Simulation summary

amorphous TiO2 with 4.1×10¹⁴ OH/cm², reaction O-[C4H12NSi]* + MoO2Cl2 → O-MoOCl2(O[C4H12NSi])* at a full inhibitor layer of bis(dimethylamino)dimethylsilane (bound by SiMe2(NMe2)2 + H* → SiC4H12N* + C2H7N; 2.0 per nm²), 1.46 nm² slab cell, gas phase at 10 Pa by transition-state theory on optB88-vdW//r2SCAN+rVV10 (remark: not checked against measurements; one patch of a glass that a learned potential made; with estimated vibrations) => log10 of the rate constant of the reaction from the adsorbed state in s⁻¹ (400 °C) 4.2
gas-phase dissociative ionization e⁻ + SnH3Et → SnH3⁺ + C2H5 + 2 e⁻ by ωB97M-V//ωB97X-D3(BJ) (remark: not checked against measurements) => thermochemical threshold energy at 0 K 10.28 eV